crystal, functional, energy relative to the P41212 structure [meV/atom]
stishovite (silicon dioxide), DFT-PBEsol, 68.51